Calculated properties

cubic ScAg2In [Fm-3m] | r²SCAN+SOC (remark: doubtful) | D(E) averaged from about 0.4 eV below to about 0.4 eV above EF: 0.426 states/eV per atom
cubic NbRh3 [Pm-3m], antimony at the niobium position, 25% Sb | WC | D(E) averaged from about 0.4 eV below to about 0.4 eV above EF: 0.712 states/eV per atom
trigonal MgScGa [P31m] | HSE12s | D(E) averaged from about 0.4 eV below to about 0.4 eV above EF: 0.258 states/eV per atom
Ca2YCu2 [P4/mbm], neutral O interstitial, 30-atom cell | PBEsol | D(E) averaged from about 0.4 eV below to about 0.4 eV above EF: 0.722 states/eV per atom
tetragonal Ta2AuAl [P4/mmm], mercury at the aluminum position, 1 in 8 | r²SCAN-L | D(E) averaged from about 0.4 eV below to about 0.4 eV above EF: 0.566 states/eV per atom
MgVRuCo [F-43m], neutral Ru-on-Mg antisite, 32-atom cell | MVS (remark: doubtful) | D(E) averaged from about 0.4 eV below to about 0.4 eV above EF: 0.578 states/eV per atom | DOS spin polarization near EF: 10.25 % | total spin magnetic moment of the cell: 5.276 μ_B | maximum local spin moment: 1.448 μ_B
tetragonal Y4SnBi2 [I-42d], lead at the tin position, 1 in 4 | HSE06 | D(E) averaged from about 0.4 eV below to about 0.4 eV above EF: 0.804 states/eV per atom
tetragonal YPd5Te [P4/mmm], neutral yttrium interstitial, 28-atom cell | PBEsol | D(E) averaged from about 0.4 eV below to about 0.4 eV above EF: 0.372 states/eV per atom
NaCl-type MnN, ruthenium at the manganese position, 1 in 16 | r²SCAN (remark: not the ground state) | D(E) averaged from about 0.4 eV below to about 0.4 eV above EF: 0.395 states/eV per atom | DOS spin polarization near EF: 46.22 % | total spin magnetic moment of the cell: 57.68 μ_B | maximum local spin moment: 3.546 μ_B
Au8Ga2Sb [C2/m] | r²SCAN | D(E) averaged from about 0.4 eV below to about 0.4 eV above EF: 0.281 states/eV per atom
TiRh3 [Pm-3m], Re substituting for Ti, 1 in 8 | PBEsol | D(E) averaged from about 0.4 eV below to about 0.4 eV above EF: 0.756 states/eV per atom
monoclinic MgYCu [C2/m], tin at the magnesium position, 1 in 12 | PBEsol | D(E) averaged from about 0.4 eV below to about 0.4 eV above EF: 0.733 states/eV per atom